Computed values

We ran r2SCAN+rVV10 on H2O adsorbed on bare NiO(100) (coverage 0.73 per nm², intact) (remark: no Hubbard U) and found that its adsorption-induced deformation energy of the surface is 0.05 eV, its deformation energy of the adsorbate is 0.01 eV, its adsorbate-slab interaction energy, excluding deformation energies is -0.80 eV, its nonlocal correlation contribution to the adsorption energy (dispersion) is -0.13 eV, its ΔZPE of adsorption is 0.10 eV and its highest-frequency harmonic mode of the adsorbate is 3722 cm-1.

When V_O with added N near the a-SiO2/a-InGaZnO4 interface (model 2) (0.5 Å into the amorphous InGaZnO4 from interface 1) is calculated with HSE (remark: one site in one model), the total spin magnetisation in charge state +3 is 0.00 Bohr magnetons, the N–O bond length, the shortest bond of the N atom, in charge state +3 is 1.404 Å and the IAO charge of the N atom, charge state +3 is -0.30 e.

When an O atom (bonded to 2 In and 2 Zn; 2.79 Å from the defect) at an O vacancy holding one H (charge +1; as H on metal; the missing O was bonded to 3 In and 1 Zn; nearest metals In at 1.9 Å, In at 2.5 Å, In at 2.5 Å, Zn at 2.6 Å and In at 3.3 Å) in a-InGaZnO (In:Ga:Zn = 5:1:3) is calculated with LAK on r2SCAN geometries (remark: such values missed their lab check; a learned potential made the glass; includes a lasting rearrangement of the glass; the sign means little, as η is near 1), the C_Q (e²qQ/h) of ¹⁷O is 1.65 MHz.

We ran HSE on O at an interstitial site neighboring N on a lattice site in silicon (Si) (charge 0, spin 1/2, about C1 symmetry, nucleus: N with 3 Si at 1.79 to 1.85 Å, part of the defect, 3.21 Å from the atom with the most spin) and found that its l = 1 component of the spin population in the atom's PAW sphere is 0.022 electrons.

When the second intermediate in the aqueous cleavage of the Si-O bond of SiF2-O in the ring SiF2O(SiH2O)3 (a cluster model of SiO2) by HF with H3O⁺ (3 further explicit waters, etchant at 1 mol/L, its parts already together, associative path; at this point: adduct) is calculated with B3LYP-D4/C-PCM, the length of the Si–O bond to the leaving group is 1.621 Å.

We ran RPBE//rev-vdW-DF2 on N2H4(ads) → NH2NH(ads) + H(ads) on Mo(110) at a NH precoverage of 12.5 nm⁻² (1.12 nm² cell) (remark: the barrier may be too high, as the path starts above the reactants' lowest state; any barrier to entering the layer is left out) and found that its transition-state energy relative to the gas-phase reactant is 1.50 eV.

We ran transition-state theory on ωB97M-V//r2SCAN+rVV10 on the reaction AlH3(NMe3) → AlH3* + NMe3 (AlH3(NMe3) = trihydrido(trimethylamine)aluminium) on methylated amorphous SiO2 as a model for SiOCH, with 2.8 Si–CH3 nm⁻² and 1.4 OH nm⁻² (1.45 nm² cell, gas at 10 Pa) (remark: r2SCAN+rVV10 missed its lab check on sticking probabilities; one patch of a glass that a learned potential made; the saddle may be that of another motion; the slab may have a lower form; with estimated vibrations) and found that its log10 of the site-normalized net reaction rate in s⁻¹ at 150 °C, with competing channels neglected is -2.5, its log10 of the site-normalized net reaction rate in s⁻¹ at 250 °C, with competing channels neglected is -1.8, its log10 of the site-normalized net reaction rate in s⁻¹ at 350 °C, with competing channels neglected is -1.5 and its log10 of the site-normalized net reaction rate in s⁻¹ at 450 °C, with competing channels neglected is -1.3.

When the recoil ejection of F from the surface of initially bare TiN(100), then modified (added F: 22.4 per nm²) (kick along the outward normal to the F atom, which has 1 F-Ti bond to the surface and is outermost, 0.71 nm² cell at 0 K, one trajectory after a recoil of 5.929 eV) is calculated with r2SCAN molecular dynamics, the increase in potential energy at t = 7.34 fs is 1.70 eV, the increase in potential energy at t = 16.66 fs is 3.46 eV, the increase in potential energy at t = 29.38 fs is 4.55 eV, the increase in potential energy at t = 42.86 fs is 4.98 eV and the increase in potential energy at t = 59.7 fs is 4.87 eV.

We ran r2SCAN ΔSCF on r2SCAN+rVV10 geometries on a Mo atom (in ClMo; bonded to Cl, and to 4 W of the surface) of the adsorbed product of the step MoCl3* → MoCl2* + Cl* (earlier: MoCl5 dissociates at its bond to Cl, then the fragment gives Cl to the face) on bare W(110) (coverage 0.88 per nm²) (remark: its lab check passed, but had no case like this; one Cl had left the Mo atom beforehand, which the equation doesn't show; its calibration, in a metal, may not carry over; the product may have lower forms; less sure for a transition metal in a compound) and found that its BE(Mo 3d5/2) relative to the Fermi edge with single-line experimental calibration is 227.21 eV.

We ran HSE06 on r2SCAN+rVV10 geometries on wurtzite Al0.83Sc0.17N containing 12.5 at.% yttrium relative to total cations (stress-free, one quasi-random Al34Sc8Y6N48 cell, lowest unconstrained path found for polarization reversal in 48 formula units) and found that its calculated band gap (at the transition state) is 3.99 eV.

We ran r2SCAN+rVV10 on the band of the twist of CH2 bonded to C and S (mixed with the rock of CH3 bonded to C; the lower in wavenumber of 2 such; one mode per cell) at the reacting site after the step EtSH → SEt* + H* (EtSH dissociates at a bond to H) on bare cobalt (0001) substrate (0.8 nm² cell) (remark: not checked against measurements; the product may have lower forms) and found that its integrated IR absorption intensity per cell, polarised along the surface normal is 0.0 km/mol.

When the reaction Ru(CH2CHCHCH2)(PhEt)* → Ru(CH2CHCHCH2)* + PhEt* on Ru(0001) precovered with 1.3 PhEt per nm² (1.59 nm² cell, PhEt: ethylbenzene) is calculated with rev-vdW-DF2 (remark: an earlier saddle may be higher), the dTS(Ru-C), breaking bond is 2.87 Å, the magnitude of the TS imaginary frequency with the slab atoms held fixed is 20 cm-1, the q_ads(TS), net Bader charge is -0.57 e and the ZPE correction to Ea,fwd is -0.03 eV.

When heavily aluminum-doped 3C-SiC (F-43m, doping concentration 1.5×10²¹ cm⁻³, 3.12% Si-site substitution) (periodic array of neutral dopants, at the undoped r2SCAN lattice, no spin-orbit coupling) is calculated with r²SCAN (remark: not checked against measurements), the shift of the valence band maximum on doping, referenced to the host atomic cores is 0.091 eV, the band-unfolding weight of the VBM state is 94 %, the Al contribution to the valence band maximum is 2.1 %, the CBM shift upon doping, with host-core alignment is 0.078 eV, the retained spectral weight at the conduction band minimum (CBM) is 99 % and the fraction of the conduction band edge state on aluminum is 1.5 %.

When the gas-phase reaction SnMe3(OEt) → SnMe3(OH) + C2H4 is calculated with ωB97M(2)//PBE0-D3(BJ) (remark: not checked against measurements), the reaction enthalpy ΔHr at T = 298 K is 56.3 kJ mol⁻¹.

When B20 RhSi [P213] is calculated with GGA-PBEsol (remark: not checked against measurements), the squared Drude plasma energy is 1.97 eV².

When an N dangling bond (backed by two Ga and one Al) near the interface of Si3N4 on the polar faces of Al0.25Ga0.75N (1.0 Å into the Al0.25Ga0.75N from interface 2, the N face, (000-1), of Al0.25Ga0.75N against Si3N4) is calculated with TASK (remark: one site in one model; the defect moves or rebonds away from this site; the same calculation in HSE06 failed its lab check on Si and SiC), the E(+1/-1) − EV, with EV of Al0.25Ga0.75N is 1.04 eV.